Relaxed structures from a DFT study of B on Te's site in Bi3SbTe6 (R-3m)

They can include metastable forms and reference structures, such as a clean host or a free molecule. Learned potentials proposed many of the starting structures, and made any amorphous part.

A periodic cell (BBi36Sb12Te71, charge +4, atomic moments summing to 0.6 μB), relaxed in r2SCAN+rVV10:
120
Lattice="-4.3691 -12.6126 10.4233 -13.1074 2.5225 10.4233 -13.1074 -2.5225 -10.4233" pbc="T T T"
Te -10.841 -3.817 -6.56
Te -15.388 -3.827 -6.547
Te -13.119 -2.538 -3.786
Te -15.387 -6.3 -3.673
Te -17.508 -2.615 -3.673
Te -8.718 -2.593 -3.689
Bi -15.263 -8.844 -1.956
Bi -13.114 -5.047 -2.038
Sb -8.737 -5.043 -1.962
Bi -15.289 -1.286 -2.033
Bi -10.947 -1.284 -2.038
Bi -6.559 -1.244 -1.981
Sb -17.481 -5.052 -1.929
Bi -19.658 -1.239 -1.95
Te -15.318 -11.411 0.011
Te -17.482 -7.593 0.04
Te -13.109 -7.579 0.012
Te -19.702 -3.784 0.033
Te -15.281 -3.789 0.03
Te -10.941 -3.797 0.025
Te -6.516 -3.782 0.022
Te -21.917 -0.019 -0.004
Te -17.478 -0.006 0.014
Te -13.11 -0.015 0.027
Te -8.739 -0.008 0.008
Te -4.301 -0.04 0.02
Bi -21.813 -10.107 2.018
Sb -17.466 -10.083 2.039
Bi -13.119 -10.073 2.009
Bi -19.643 -6.324 2.041
Bi -6.574 -6.33 1.998
Bi -17.445 -2.563 2.03
Bi -8.769 -2.571 2
Sb -13.103 -2.534 2.008
Bi -24.002 -6.312 2.116
Bi -15.293 -6.304 2.067
Bi -10.901 -6.31 2.065
Sb -4.409 -2.521 2.148
Bi -19.682 -13.851 2.172
Bi -15.266 -13.839 2.154
Sb -21.811 -2.518 2.153
Bi -26.22 -2.562 2.293
Te -19.601 -8.877 3.742
Te -15.346 -8.873 3.744
Te -10.881 -8.89 3.738
Te -6.628 -8.874 3.715
Te -19.726 -1.297 3.721
Te -15.241 -1.301 3.731
Te -10.967 -1.293 3.719
Te -6.501 -1.299 3.71
Te -21.82 -12.645 3.785
Te -13.138 -12.634 3.778
Te -17.475 -12.516 3.816
Te -24.059 -8.869 3.762
Te -17.505 -5.071 3.785
Te -8.697 -5.074 3.769
Te -21.823 -4.989 3.788
Te -13.1 -4.977 3.751
Te -4.402 -5.014 3.777
Te -26.222 -5.042 3.878
Te -13.113 0.269 6.409
Te -15.496 -3.916 6.523
Te -10.698 -3.926 6.531
Te -6.675 -11.265 6.634
Te -21.84 -7.573 6.631
Te -13.112 -7.587 6.615
Te -24.077 -11.325 6.719
Te -19.596 -11.33 6.714
Te -15.365 -11.333 6.707
Te -10.88 -11.332 6.706
Te -17.479 -7.678 6.714
Te -8.736 -7.667 6.731
Te -26.213 -7.633 6.722
Te -4.38 -7.603 6.674
Te -23.954 -3.742 6.718
Te -19.724 -3.726 6.738
Te -17.452 0.02 6.657
Te -8.763 0.015 6.672
Te -6.488 -3.759 6.767
Sb -13.101 -2.518 7.338
Bi -15.337 1.31 8.238
Bi -4.37 -10.05 8.299
Bi -10.873 1.317 8.257
Bi -21.84 -10.084 8.387
Sb -17.48 -10.118 8.447
Bi -13.123 -10.087 8.373
Bi -15.306 -6.368 8.376
Bi -10.925 -6.359 8.365
Bi -24.012 -6.311 8.384
Bi -19.687 -6.334 8.395
Bi -17.488 -2.548 8.442
Sb -26.191 -10.084 8.468
Sb -8.768 -10.102 8.453
Bi -6.563 -6.331 8.471
Bi -8.721 -2.546 8.463
B -13.104 -2.491 9.633
Te -13.104 -4.698 10.292
Te -14.994 -1.362 10.291
Te -11.221 -1.365 10.304
Te -6.541 -8.89 10.446
Te -24.039 -8.836 10.42
Te -19.661 -8.826 10.434
Te -15.28 -8.816 10.431
Te -10.926 -8.825 10.425
Te -21.846 -5.057 10.434
Te -8.772 -5.054 10.445
Te -17.444 -5.03 10.419
Bi -10.902 -11.366 12.341
Bi -15.338 -11.353 12.427
Bi -24.031 -11.339 12.389
Sb -21.855 -7.565 12.438
Bi -17.5 -7.572 12.413
Bi -19.652 -11.337 12.471
Sb -13.105 -7.587 12.516
Bi -15.34 -3.791 12.494
Te -21.89 -10.037 14.138
Te -13.069 -10.001 14.1
Te -17.475 -10.034 14.187
Te -15.242 -6.33 14.159
Te -15.181 -8.739 17.064

A periodic cell (BBi36Sb12Te71, charge -3), relaxed in r2SCAN+rVV10:
120
Lattice="-4.3691 -12.6126 10.4233 -13.1074 2.5225 10.4233 -13.1074 -2.5225 -10.4233" pbc="T T T"
Te -15.292 -3.79 -6.789
Te -15.343 -6.257 -3.776
Te -17.464 -2.579 -3.775
Te -8.746 -2.591 -3.769
Te -13.107 -2.521 -3.803
Bi -15.384 -8.88 -2.127
Bi -19.712 -1.294 -2.084
Bi -6.484 -1.3 -2.107
Sb -17.486 -5.051 -2.045
Bi -13.125 -5.053 -2.042
Sb -8.749 -5.042 -2.034
Bi -15.301 -1.27 -2.042
Bi -10.923 -1.27 -2.033
B -17.531 -15.108 0.039
Te -15.271 -11.306 -0.009
Te -17.482 -7.553 -0.018
Te -13.112 -7.559 0
Te -8.745 -7.565 -0.001
Te -19.649 -3.787 -0.009
Te -15.299 -3.777 0.004
Te -10.928 -3.778 0.001
Te -6.576 -3.791 -0.011
Te -17.478 -0.001 -0.004
Te -4.429 -0.001 0.002
Bi -19.373 -14.047 1.638
Bi -15.589 -14.046 1.626
Bi -26.209 -2.118 1.58
Sb -17.479 -10.117 2.03
Bi -19.679 -6.312 2.011
Bi -15.312 -6.315 2.021
Bi -10.934 -6.316 2.017
Bi -6.551 -6.291 2.045
Sb -21.862 -2.495 2.035
Bi -17.493 -2.521 2.038
Sb -13.109 -2.513 2.024
Bi -8.731 -2.515 2.039
Bi -21.85 -10.152 2.089
Bi -13.124 -10.17 2.089
Bi -24.084 -6.277 2.093
Sb -4.351 -2.512 2.072
Te -17.486 -12.618 3.632
Te -24.047 -1.26 3.624
Te -21.753 -12.663 3.748
Te -13.243 -12.682 3.732
Te -13.127 -4.996 3.739
Te -26.21 -4.916 3.739
Te -10.997 -1.291 3.748
Te -24.118 -8.869 3.773
Te -19.621 -8.871 3.752
Te -15.367 -8.873 3.759
Te -10.882 -8.862 3.757
Te -6.615 -8.867 3.754
Te -21.865 -4.979 3.753
Te -17.499 -5.05 3.8
Te -8.747 -5.041 3.802
Te -4.377 -4.987 3.78
Te -19.744 -1.292 3.769
Te -15.252 -1.292 3.751
Te -6.517 -1.281 3.776
Te -24.077 -11.324 6.647
Te -26.219 -7.623 6.642
Te -21.848 -7.565 6.616
Te -13.096 -7.56 6.623
Te -6.483 -3.736 6.648
Te -19.593 -11.317 6.665
Te -15.34 -11.317 6.669
Te -10.851 -11.316 6.652
Te -4.381 -7.695 6.675
Te -17.466 -7.612 6.683
Te -8.73 -7.634 6.663
Te -23.983 -3.744 6.665
Te -19.717 -3.745 6.666
Te -15.224 -3.733 6.663
Te -10.966 -3.745 6.674
Te -17.358 0.069 6.68
Te -8.857 0.061 6.71
Te -6.541 -11.355 6.8
Te -13.11 0.002 6.779
Bi -6.506 -6.351 8.327
Bi -17.471 -2.435 8.328
Sb -26.226 -10.096 8.358
Bi -21.857 -10.091 8.376
Sb -17.483 -10.099 8.395
Bi -13.098 -10.093 8.388
Sb -8.724 -10.119 8.384
Bi -24.045 -6.315 8.375
Bi -19.661 -6.291 8.405
Bi -15.282 -6.295 8.399
Bi -10.912 -6.31 8.411
Sb -13.108 -2.507 8.397
Bi -8.734 -2.508 8.372
Bi -11.104 1.364 8.651
Bi -4.364 -10.513 8.85
Bi -14.979 1.437 8.81
Te -26.168 -12.608 10.415
Te -17.484 -12.61 10.422
Te -13.117 -12.61 10.421
Te -24.021 -8.821 10.427
Te -19.672 -8.83 10.42
Te -15.298 -8.828 10.414
Te -10.943 -8.822 10.434
Te -6.58 -8.789 10.424
Te -13.112 -5.052 10.434
Te -17.484 -5.049 10.422
Te -8.741 -5.044 10.417
Te -15.322 -1.305 10.43
Te -10.908 -1.294 10.416
Bi -24.1 -11.309 12.525
Bi -19.663 -11.334 12.459
Bi -15.284 -11.338 12.457
Bi -10.852 -11.304 12.532
Sb -21.847 -7.562 12.456
Bi -17.47 -7.553 12.458
Sb -13.109 -7.56 12.466
Bi -15.211 -3.73 12.546
Te -17.487 -10.087 14.221
Te -21.853 -10.018 14.192
Te -13.135 -10.024 14.195
Te -15.26 -6.349 14.195
Te -15.295 -8.817 17.201

A periodic cell (BBi36Sb12Te71, charge -3), relaxed in r2SCAN+rVV10:
120
Lattice="-4.3691 -12.6126 10.4233 -13.1074 2.5225 10.4233 -13.1074 -2.5225 -10.4233" pbc="T T T"
Te -15.31 -3.77 -6.758
Te -15.342 -6.237 -3.769
Te -17.46 -2.559 -3.767
Te -8.737 -2.582 -3.761
Te -13.104 -2.512 -3.793
Bi -15.372 -8.864 -2.111
Bi -19.745 -1.3 -2.115
Bi -6.475 -1.294 -2.103
Sb -17.482 -5.034 -2.041
Bi -13.123 -5.039 -2.032
Sb -8.744 -5.032 -2.021
Bi -15.304 -1.261 -2.028
Bi -10.918 -1.263 -2.024
Te -15.263 -11.296 -0.007
Te -21.847 -7.558 0.019
Te -13.107 -7.553 0.006
Te -8.736 -7.556 0.006
Te -17.477 -7.542 -0.015
Te -24.013 -3.799 0.021
Te -19.65 -3.77 0.001
Te -15.294 -3.77 0.013
Te -10.92 -3.771 0.009
Te -6.567 -3.776 0.002
Bi -19.297 -14.1 1.563
Bi -15.637 -14.08 1.574
Bi -26.209 -2.415 1.898
Sb -17.475 -10.126 2.025
Bi -24.023 -6.309 2.042
Bi -19.658 -6.311 2.019
Bi -15.307 -6.312 2.029
Bi -10.93 -6.311 2.027
Sb -21.845 -2.498 2.045
Bi -17.487 -2.506 2.042
Sb -13.105 -2.504 2.034
Bi -21.836 -10.161 2.101
Bi -13.122 -10.176 2.107
Bi -6.558 -6.288 2.06
Bi -8.729 -2.502 2.051
Sb -4.367 -2.505 2.07
Te -17.486 -12.631 3.607
Te -13.124 -4.989 3.746
Te -26.211 -4.932 3.743
Te -24.023 -1.246 3.665
Te -21.736 -12.668 3.758
Te -13.234 -12.671 3.756
Te -24.11 -8.858 3.777
Te -19.605 -8.875 3.758
Te -15.368 -8.873 3.763
Te -10.875 -8.856 3.762
Te -6.613 -8.859 3.768
Te -21.851 -4.985 3.756
Te -17.487 -5.04 3.806
Te -8.748 -5.03 3.814
Te -4.376 -4.983 3.779
Te -19.737 -1.284 3.781
Te -15.245 -1.284 3.762
Te -10.995 -1.282 3.762
Te -6.508 -1.276 3.788
Te -24.077 -11.31 6.644
Te -21.843 -7.558 6.628
Te -13.092 -7.548 6.631
Te -19.588 -11.309 6.677
Te -15.339 -11.312 6.671
Te -10.85 -11.309 6.652
Te -26.211 -7.601 6.653
Te -17.462 -7.606 6.686
Te -8.725 -7.619 6.67
Te -4.374 -7.639 6.654
Te -23.973 -3.734 6.679
Te -19.707 -3.735 6.676
Te -15.216 -3.724 6.68
Te -10.972 -3.726 6.682
Te -6.484 -3.719 6.66
Te -17.343 0.073 6.692
Te -8.855 0.068 6.69
Te -6.552 -11.347 6.791
Te -13.099 0.021 6.814
Bi -6.496 -6.338 8.329
Bi -8.736 -2.452 8.342
Bi -17.467 -2.433 8.341
Sb -26.231 -10.105 8.356
Bi -21.86 -10.094 8.389
Sb -17.477 -10.095 8.399
Bi -13.095 -10.091 8.394
Sb -8.727 -10.112 8.38
Bi -24.043 -6.305 8.393
Bi -19.668 -6.295 8.399
Bi -15.276 -6.294 8.403
Bi -10.909 -6.298 8.415
Sb -13.106 -2.485 8.414
Bi -4.37 -10.41 8.778
Bi -14.969 1.448 8.826
Bi -11.268 1.46 8.84
B -4.367 -12.482 10.338
Te -26.159 -12.599 10.425
Te -21.842 -12.603 10.43
Te -17.475 -12.602 10.428
Te -13.111 -12.601 10.425
Te -8.795 -12.605 10.43
Te -24.012 -8.813 10.441
Te -19.662 -8.822 10.428
Te -15.29 -8.822 10.428
Te -10.941 -8.815 10.442
Te -6.585 -8.782 10.427
Te -17.477 -5.043 10.442
Te -13.107 -5.048 10.444
Te -15.317 -1.287 10.45
Bi -24.11 -11.297 12.545
Bi -19.669 -11.335 12.459
Bi -15.281 -11.334 12.466
Sb -21.843 -7.561 12.461
Bi -17.472 -7.563 12.478
Sb -13.102 -7.559 12.468
Bi -15.258 -3.759 12.502
Bi -10.839 -11.292 12.551
Te -17.484 -10.091 14.233
Te -21.843 -10.009 14.199
Te -13.127 -10.016 14.202
Te -15.252 -6.339 14.201
Te -15.283 -8.826 17.211

A periodic cell (BBi36Sb12Te71, charge +5), relaxed in r2SCAN+rVV10:
120
Lattice="-4.3691 -12.6126 10.4233 -13.1074 2.5225 10.4233 -13.1074 -2.5225 -10.4233" pbc="T T T"
Te -15.413 -3.846 -7.056
Te -13.139 -2.536 -3.854
Te -15.387 -6.287 -3.759
Te -17.501 -2.607 -3.754
Te -8.715 -2.566 -3.739
Sb -8.85 -5.119 -2.125
Bi -13.199 -5.04 -2.084
Bi -15.305 -1.28 -2.083
Bi -10.989 -1.278 -2.066
Bi -15.286 -8.847 -1.992
Sb -17.503 -5.043 -2.021
Bi -6.581 -1.261 -2.036
Bi -19.656 -1.241 -2.005
Te -15.345 -11.412 -0.036
Te -17.506 -7.592 -0.018
Te -13.144 -7.586 -0.031
Te -8.794 -7.592 -0.009
Te -19.689 -3.792 -0.014
Te -15.326 -3.803 -0.044
Te -10.974 -3.824 -0.01
Te -21.918 -0.008 -0.033
Te -17.5 -0.01 -0.019
Te -13.135 -0.015 -0.013
Te -8.746 -0.036 -0.002
Te -6.697 -3.865 0.053
Te -4.162 -0.19 0.141
B -3.288 -1.895 1.387
Bi -21.842 -10.057 2.017
Bi -13.15 -10.083 1.981
Sb -17.472 -10.04 2.021
Bi -6.734 -6.509 2.033
Bi -24.006 -6.316 2.019
Bi -8.994 -2.574 2.034
Sb -21.811 -2.544 2.022
Sb -13.182 -2.53 1.997
Bi -15.273 -13.853 2.146
Bi -19.647 -6.297 2.062
Bi -15.318 -6.288 2.05
Bi -10.979 -6.337 2.062
Bi -17.485 -2.545 2.051
Bi -19.652 -13.621 2.16
Sb -5.114 -2.954 2.205
Bi -25.995 -2.632 2.16
Te -24.097 -8.868 3.717
Te -19.625 -8.859 3.748
Te -15.375 -8.86 3.734
Te -10.941 -8.926 3.738
Te -21.848 -4.991 3.75
Te -19.717 -1.303 3.738
Te -15.28 -1.302 3.74
Te -21.861 -12.58 3.813
Te -13.169 -12.639 3.771
Te -17.456 -12.472 3.849
Te -4.483 -5.161 3.814
Te -26.184 -5.064 3.821
Te -17.5 -5.054 3.822
Te -8.838 -5.104 3.816
Te -13.171 -4.991 3.755
Te -23.892 -1.303 3.846
Te -11.102 -1.292 3.754
Te -6.714 -1.303 3.814
Te -13.093 -0.085 6.534
Te -26.237 -7.641 6.647
Te -21.856 -7.577 6.574
Te -13.143 -7.586 6.602
Te -4.387 -7.596 6.627
Te -23.993 -3.763 6.625
Te -17.485 0.001 6.555
Te -8.778 0.002 6.63
Te -10.912 -11.353 6.657
Te -24.094 -11.329 6.656
Te -19.616 -11.318 6.652
Te -15.366 -11.327 6.673
Te -17.497 -7.644 6.657
Te -8.775 -7.636 6.65
Te -15.272 -3.752 6.66
Te -11 -3.778 6.655
Te -6.534 -3.766 6.683
Te -19.693 -3.746 6.666
Bi -15.337 1.239 8.116
Bi -4.367 -10.051 8.238
Bi -10.89 1.244 8.245
Bi -21.874 -10.096 8.346
Sb -8.736 -10.035 8.27
Bi -24.077 -6.391 8.337
Sb -13.062 -2.55 8.271
Sb -26.244 -10.127 8.397
Sb -17.517 -10.11 8.385
Bi -13.151 -10.096 8.372
Bi -19.711 -6.359 8.351
Bi -15.325 -6.342 8.359
Bi -10.992 -6.35 8.372
Bi -6.56 -6.289 8.428
Bi -17.494 -2.545 8.377
Bi -8.727 -2.534 8.422
Te -10.905 -8.873 10.401
Te -6.565 -8.852 10.368
Te -24.073 -8.849 10.385
Te -19.687 -8.833 10.414
Te -15.311 -8.829 10.419
Te -8.764 -5.057 10.401
Te -17.498 -5.016 10.429
Te -13.135 -5.007 10.406
Te -10.928 -1.248 10.393
Te -15.348 -0.981 10.568
Bi -24.053 -11.39 12.403
Bi -15.338 -11.336 12.433
Bi -10.935 -11.342 12.398
Sb -21.918 -7.63 12.41
Bi -17.503 -7.604 12.433
Sb -13.1 -7.559 12.369
Bi -15.3 -3.804 12.398
Bi -19.667 -11.344 12.461
Te -21.917 -10.069 14.142
Te -13.096 -10.027 14.099
Te -15.232 -6.329 14.102
Te -17.495 -10.09 14.217
Te -19.795 -6.452 14.177
Te -19.734 -8.768 16.951
Te -15.203 -8.78 17

A periodic cell (BBi18Sb6Te35, charge +5), relaxed in r2SCAN+rVV10 with forces of up to 0.12 eV/Å left:
60
Lattice="-4.3691 -2.5225 -10.4233 8.7383 5.045 -10.4233 0 -15.1351 0" pbc="T T T"
Sb 4.358 -7.649 -18.669
Bi 4.337 -0.091 -18.63
Te 2.089 -13.926 -16.959
Te 2.249 -6.337 -17.026
Te 4.378 -10.007 -16.931
Te 4.357 -2.502 -16.931
Te 6.784 -8.979 -14.259
Te -0.003 -5.01 -14.218
Te 4.369 2.52 -14.177
Te 0.046 -12.688 -14.119
Te 2.231 -8.74 -14.08
Te 4.324 -5.133 -14.106
Te 6.657 -1.267 -14.075
Te 2.138 -1.186 -14.118
Bi -0.056 -7.528 -12.483
Bi 6.559 -3.852 -12.482
Bi -2.119 -11.363 -12.448
Bi 2.181 -11.287 -12.436
Bi -2.048 -3.841 -12.43
Bi 2.206 -3.721 -12.446
Bi 4.419 -0.041 -12.438
Bi 6.438 3.716 -12.413
Sb 0.194 -15.019 -12.202
Sb 4.2 -7.473 -12.167
Te -2.194 -13.9 -10.372
Te -4.36 -10.069 -10.422
Te -0.012 -10.03 -10.383
Te -2.2 -6.285 -10.351
Te 2.204 -6.307 -10.421
Te 4.417 -2.565 -10.378
Te -0.027 -2.516 -10.372
Te 2.164 1.249 -10.424
Te 4.385 -10.085 -10.344
Te 6.562 -6.332 -10.348
Te 6.564 1.269 -10.346
Bi -0.044 -12.416 -8.453
Bi 2.331 -1.398 -8.456
Bi -2.197 -8.809 -8.315
Bi 2.172 -8.816 -8.302
Bi 4.379 -5.071 -8.311
Bi 6.558 -1.279 -8.3
Sb 4.387 2.53 -8.255
Bi 6.461 -8.809 -8.207
Sb -0.074 -5.011 -8.247
Bi -2.2 -1.27 -8.211
Te 0.051 0.028 -6.76
Te -2.248 -11.361 -6.622
Te 2.209 -11.379 -6.632
Te 0.007 -7.494 -6.606
Te 2.145 -3.834 -6.622
Te 4.356 0.036 -6.63
Te 4.383 -7.596 -6.507
Te -2.106 -3.818 -6.51
B -0.056 -15.164 -4.47
Te 1.894 1.092 -3.878
Te 0.029 -10.11 -3.793
Te -0.014 -2.248 -3.84
Te 2.086 -6.299 -3.685
Bi 0.021 -12.466 -2.002
Sb 0 -5.235 -1.745

A periodic cell (BBi18Sb6Te35, charge +5), relaxed in HSE06:
60
Lattice="-4.3691 -2.5225 -10.4233 8.7383 5.045 -10.4233 0 -15.1351 0" pbc="T T T"
Sb 4.363 -7.53 -18.675
Bi 4.33 -0.022 -18.497
Te 2.214 -6.278 -17.079
Te 2.07 -13.836 -16.955
Te 4.38 -9.889 -17.039
Te 4.338 -2.483 -16.91
Te 6.506 -1.253 -14.331
Te 4.347 -12.512 -14.208
Te 6.445 -8.705 -14.188
Te 0.031 -4.941 -14.205
Te 0.001 -12.586 -14.07
Te 2.225 -8.683 -14.066
Te 4.37 -5.046 -14.084
Te 2.158 -1.12 -14.11
Bi 6.469 -11.268 -12.627
Bi -2.065 -3.682 -12.614
Sb 0.041 -15.035 -12.358
Bi -2.151 -11.329 -12.369
Bi 2.176 -11.229 -12.405
Bi 0.031 -7.456 -12.408
Bi 6.539 -3.776 -12.41
Bi 2.215 -3.669 -12.419
Bi 4.364 0.092 -12.435
Sb 4.385 -7.494 -12.345
Te -2.475 -6.325 -10.456
Te 6.843 1.232 -10.457
Te -2.191 -13.822 -10.414
Te 2.224 -13.814 -10.41
Te -0.018 -10.005 -10.39
Te 4.463 -10.042 -10.419
Te 2.165 -6.243 -10.417
Te 6.588 -6.232 -10.421
Te -0.078 -2.477 -10.437
Te 4.382 -2.435 -10.4
Bi 4.409 -5.011 -8.456
Bi -0.062 -12.525 -8.439
Bi 2.204 -8.773 -8.446
Bi 2.14 -1.207 -8.435
Bi -2.175 -8.75 -8.269
Bi 6.481 -8.79 -8.269
Sb 0.03 -4.983 -8.276
Bi 6.468 -1.219 -8.292
Bi -2.112 -16.304 -8.239
Sb 4.289 -12.566 -8.244
Te 2.23 -11.333 -6.703
Te 0.084 -7.462 -6.67
Te 4.413 -7.529 -6.68
Te 2.133 -3.788 -6.737
Te -0.021 -15.06 -6.634
Te -2.222 -11.304 -6.65
Te -2.087 -3.735 -6.572
Te 4.279 0.092 -6.634
Te -0.003 -2.41 -4.037
Te 2.238 -6.298 -3.859
Te 2.308 -13.734 -3.773
Te 0.016 -10.062 -3.749
Sb 0.004 -4.966 -2.867
Bi 0.029 -12.491 -2.163
B 0 -4.933 -0.598
Te -0.002 -7.15 -0.034

A periodic cell (BBi18Sb6Te35, charge +4, net moment 1 μB), relaxed in HSE06:
60
Lattice="-4.3691 -2.5225 -10.4233 8.7383 5.045 -10.4233 0 -15.1351 0" pbc="T T T"
Sb 4.359 -7.519 -18.69
Bi 4.338 -0.021 -18.525
Te 2.217 -6.262 -17.085
Te 2.088 -13.847 -16.969
Te 4.381 -9.877 -17.042
Te 4.324 -2.482 -16.952
Te 6.39 -1.332 -14.259
Te 4.366 -12.519 -14.199
Te 6.433 -8.68 -14.173
Te 0.002 -4.943 -14.204
Te 0.02 -12.608 -14.06
Te 2.245 -8.69 -14.054
Te 4.349 -5.058 -14.064
Te 2.133 -1.126 -14.089
Bi 6.486 -11.248 -12.624
Bi -2.095 -3.678 -12.614
Bi -2.127 -11.322 -12.38
Bi 2.195 -11.241 -12.394
Bi 0.019 -7.483 -12.415
Bi 6.52 -3.767 -12.393
Bi 2.19 -3.682 -12.396
Bi 4.366 0.065 -12.419
Sb 0.038 -15.046 -12.347
Sb 4.371 -7.489 -12.333
Te -2.482 -6.342 -10.512
Te 6.864 1.219 -10.516
Te -2.21 -13.838 -10.387
Te 2.208 -13.803 -10.378
Te -0.007 -9.982 -10.391
Te 4.433 -10.04 -10.386
Te 6.586 -6.255 -10.379
Te 2.165 -6.234 -10.389
Te -0.069 -2.476 -10.399
Te 4.36 -2.45 -10.395
Bi -0.057 -12.532 -8.449
Bi 2.216 -8.776 -8.434
Bi 4.398 -5.025 -8.434
Bi 2.129 -1.206 -8.428
Sb 4.297 -12.57 -8.259
Bi 6.503 -8.788 -8.294
Bi -2.173 -8.746 -8.296
Bi 6.483 -1.207 -8.313
Bi -2.118 -16.291 -8.234
Sb 0.026 -4.979 -8.247
Te -2.227 -11.292 -6.661
Te 2.237 -11.34 -6.707
Te 4.445 -7.555 -6.667
Te 0.071 -7.463 -6.655
Te 2.125 -3.786 -6.702
Te -0.028 -15.02 -6.645
Te 4.294 0.092 -6.643
Te -2.085 -3.732 -6.548
Te -0.011 -2.219 -4
Te 2.397 -6.4 -3.859
Te 2.306 -13.711 -3.75
Te 0.009 -10.052 -3.737
Sb 0.029 -4.973 -3.023
Bi 0.022 -12.475 -2.136
B 0.006 -4.945 -0.739
Te 0.002 -7.146 -0.083

A periodic cell (BBi18Sb6Te35, charge +3), relaxed in HSE06:
60
Lattice="-4.3691 -2.5225 -10.4233 8.7383 5.045 -10.4233 0 -15.1351 0" pbc="T T T"
Sb 4.358 -7.499 -18.709
Bi 4.325 -0.004 -18.558
Te 4.382 -9.864 -17.065
Te 2.209 -6.25 -17.089
Te 2.109 -13.833 -17.006
Te 4.317 -2.461 -16.99
Te -0.016 -4.95 -14.215
Te 6.292 -1.246 -14.196
Te 4.379 -12.509 -14.135
Te 6.446 -8.67 -14.14
Te 2.107 -1.132 -14.056
Te 0.055 -12.66 -14.042
Te 2.312 -8.697 -14.039
Te 4.346 -5.046 -14.048
Bi -2.122 -3.731 -12.591
Bi -2.064 -11.265 -12.476
Bi 6.481 -11.233 -12.544
Bi 0.023 -7.544 -12.498
Bi 2.2 -11.251 -12.361
Bi 2.169 -3.7 -12.373
Bi 6.529 -3.708 -12.39
Bi 4.321 0.057 -12.351
Sb 0.013 -15.077 -12.33
Sb 4.382 -7.466 -12.327
Te -2.511 -6.369 -10.575
Te 6.818 1.23 -10.52
Te -2.22 -13.787 -10.374
Te -0.006 -9.966 -10.374
Te 4.382 -10.018 -10.354
Te 2.153 -6.241 -10.365
Te 6.593 -6.214 -10.361
Te -0.078 -2.498 -10.386
Te 4.341 -2.475 -10.38
Te 2.157 -13.792 -10.331
Bi -0.065 -12.519 -8.433
Bi 2.243 -8.773 -8.391
Bi 6.604 -8.828 -8.42
Bi 4.39 -5.07 -8.396
Bi 2.107 -1.218 -8.407
Bi -2.147 -16.259 -8.254
Sb 4.306 -12.576 -8.259
Bi -2.163 -8.735 -8.311
Bi 6.485 -1.197 -8.326
Sb 0.019 -4.981 -8.229
Te -0.05 -15.022 -6.651
Te -2.246 -11.267 -6.653
Te 2.248 -11.345 -6.692
Te 4.57 -7.635 -6.661
Te 2.116 -3.805 -6.669
Te 0.059 -7.448 -6.622
Te -2.121 -3.705 -6.564
Te 4.289 0.096 -6.646
Te 2.74 -6.549 -4.055
Te -0.106 -2.266 -3.911
Te 0.016 -10.013 -3.753
Te 2.273 -13.725 -3.716
Sb 0.045 -5.027 -3.117
Bi 0.019 -12.42 -2.116
B -0.056 -4.915 -0.833
Te -0.003 -7.112 -0.121

A periodic cell (BBi18Sb6Te35, charge +2, net moment 1 μB), relaxed in HSE06:
60
Lattice="-4.3691 -2.5225 -10.4233 8.7383 5.045 -10.4233 0 -15.1351 0" pbc="T T T"
Sb 4.359 -7.496 -18.699
Bi 4.342 0.014 -18.64
Te 4.374 -9.873 -17.089
Te 2.218 -6.244 -17.081
Te 2.133 -13.832 -17.043
Te 4.296 -2.449 -17.029
Te -0.053 -4.934 -14.158
Te 6.248 -1.275 -14.187
Te 4.421 -12.491 -14.073
Te 6.451 -8.658 -14.134
Te 4.343 -5.047 -14.057
Te 2.09 -1.136 -14.052
Te 0.059 -12.674 -14.042
Te 2.318 -8.698 -14.028
Bi -2.088 -11.283 -12.454
Bi 0.024 -7.524 -12.467
Bi -2.218 -3.662 -12.499
Bi 2.219 -11.272 -12.374
Bi 6.597 -11.151 -12.446
Bi 2.153 -3.711 -12.381
Bi 6.531 -3.712 -12.393
Bi 4.319 0.073 -12.352
Sb 0.014 -15.073 -12.321
Sb 4.379 -7.458 -12.327
Te -2.507 -6.393 -10.612
Te 6.863 1.199 -10.583
Te -2.225 -13.803 -10.359
Te -0.007 -9.968 -10.359
Te 6.591 -6.207 -10.351
Te -0.057 -2.495 -10.364
Te 4.331 -2.471 -10.371
Te 2.147 -13.793 -10.329
Te 4.368 -10.004 -10.345
Te 2.169 -6.232 -10.348
Bi 6.629 -8.839 -8.492
Bi -0.073 -12.534 -8.44
Bi 2.237 -8.77 -8.398
Bi 4.401 -5.061 -8.409
Bi 2.1 -1.215 -8.395
Bi 6.496 -1.206 -8.352
Bi -2.187 -16.291 -8.319
Bi -2.169 -8.734 -8.314
Sb 4.315 -12.568 -8.241
Sb 0.023 -4.982 -8.207
Te -0.087 -15.026 -6.683
Te 2.254 -11.343 -6.689
Te 4.585 -7.632 -6.724
Te 2.116 -3.794 -6.661
Te -2.247 -11.263 -6.648
Te 0.043 -7.445 -6.608
Te -2.134 -3.716 -6.59
Te 4.311 0.1 -6.646
Te 2.712 -6.53 -3.968
Te -0.086 -2.195 -3.86
Te 2.265 -13.729 -3.707
Te 0.017 -10.039 -3.697
Sb 0.039 -5.018 -3.227
Bi 0.013 -12.551 -2.057
B -0.023 -4.948 -0.922
Te 0.004 -7.122 -0.15
